Simulation summary

HfTe (P4/nmm)
functional: r2SCAN+D3(BJ)
formation enthalpy: -0.81 eV per atom

ordered Zr₀.₅Ti₀.₅N (No. 141)
functional: PET-OMAD-S (machine-learned potential)
formation enthalpy: -1.91 eV per atom

Au2Cu2SnBi (I4mm)
functional: BEEF-vdW
remark: doubtful: it includes the strain energy of another functional's geometry
formation enthalpy: 0.01 eV per atom

ZnPdSm (No. 189)
functional: DFT (r2SCAN)
formation enthalpy: -0.67 eV per atom

Al₃GaAs₂Sb₂ (No. 6)
functional: PET-OMAD-S+D3(BJ) (machine-learned potential)
formation enthalpy: -0.18 eV per atom

ordered Sn₀.₃₇₅Ge₀.₆₂₅Se (No. 8)
functional: PET-OMat-S (machine-learned potential)
remark: doubtful: it includes the strain energy of another functional's geometry
formation enthalpy: -0.30 eV per atom

HgMgTeSe (No. 6)
functional: DFT (PBEsol)
formation enthalpy: -0.57 eV per atom

In₃Ag₂ (No. 127)
functional: DFT (r2SCAN)
formation enthalpy: 0.04 eV per atom

Sn₄Rh (No. 68)
functional: r2SCAN-L
remark: doubtful: it includes the strain energy of another functional's geometry
formation enthalpy: -0.18 eV per atom

FeCoPt4Ni6 (Immm)
functional: DFT (PBEsol)
formation enthalpy: -0.10 eV per atom

Bi₂RuNaO₆ (No. 14)
functional: DFT (PBEsol)
remark: not the ground state
formation enthalpy: -1.27 eV per atom

GaAl₄N₃As₂ (No. 1)
functional: PET-MAD-S 1.6 (machine-learned potential)
formation enthalpy: -0.79 eV per atom

V₃N₂ (No. 167)
functional: DFT (r2SCAN)
formation enthalpy: -1.15 eV per atom

Sn₆Cu₅Co (No. 148)
functional: DFT (PBEsol)
formation enthalpy: -0.07 eV per atom

PtPdCaGe₂ (No. 129)
functional: DFT (PBEsol)
formation enthalpy: -0.79 eV per atom

Cu₁₆AuAg₃Hf₄ (No. 215)
functional: MACE-MPA-0 (machine-learned potential)
formation enthalpy: -0.17 eV per atom

Y₂Sb (No. 129)
functional: r2SCAN+SOC
remark: doubtful: it includes the strain energy of another functional's geometry
formation enthalpy: -0.99 eV per atom

CoSi (No. 12)
functional: DFT-LDA
remark: doubtful: it includes the strain energy of another functional's geometry
formation enthalpy: -0.61 eV per atom
experiment: CoSi (P213): formation enthalpy = -100.8 kJ/mol, or -0.5224 eV/atom (298 K)

Ga₆Sr (No. 123)
functional: hybrid DFT (HSE06)
remark: doubtful: it includes the strain energy of another functional's geometry
formation enthalpy: -0.28 eV per atom

Ni7PdCu2Ag2 (P1)
functional: MACE-MPA-0 (machine-learned potential)
formation enthalpy: 0.15 eV per atom

TiCa₆O₈ (No. 225)
functional: MS-PBEl
remark: doubtful: it includes the strain energy of another functional's geometry
formation enthalpy: -2.98 eV per atom

CuAgIr₃Ru₅ (No. 156)
functional: OFR2
remark: doubtful: it includes the strain energy of another functional's geometry
formation enthalpy: 0.16 eV per atom

Ti4Ta2MoWAl16 (Pm)
functional: GAM
formation enthalpy: -0.29 eV per atom

SnAlTiPbO₆ (No. 6)
functional: hybrid DFT (HSE06)
remark: doubtful: it includes the strain energy of another functional's geometry
formation enthalpy: -2.17 eV per atom

Pd₂TmSi₂ (No. 139)
functional: MACE-MPA-0 (machine-learned potential)
formation enthalpy: -0.93 eV per atom

BaCaCdAsBi (No. 36)
functional: SCAN+rVV10
remark: doubtful: it includes the strain energy of another functional's geometry
formation enthalpy: -1.00 eV per atom

Li₄Rb₃KTe₄ (No. 107)
functional: hybrid DFT (HSE06)
formation enthalpy: -1.19 eV per atom

Zn₂SrRb₂SeS₃ (No. 8)
functional: DFT (PBEsol)
formation enthalpy: -1.24 eV per atom

CaHOF (No. 31)
functional: DFT-LDA
formation enthalpy: -2.92 eV per atom

PtSnHfSe₆ (No. 146), two-dimensional crystal, 1 layer
functional: optB88-vdW
remark: doubtful: it includes the strain energy of another functional's geometry
formation enthalpy: -0.55 eV per atom

Y2Zn2Pb (P4/mbm)
functional: DFT (r2SCAN)
formation enthalpy: -0.52 eV per atom

ordered CdSe₀.₂₅Te₀.₇₅ (No. 38)
functional: DFT-LDA
formation enthalpy: -0.27 eV per atom